Simulation summary

Formula	Functional	Trap depth of the first electron [eV]	Optical detrapping energy of the first captured electron [eV]	Defect correlation energy U [eV]	BE [eV]
threefold oxygen vacancy next to both dopants in (Ta, Al) co-doped HfO2 at Δμ(O) = −2 eV	r2SCAN (Freysoldt)	1.43	2.71	0.110	0.753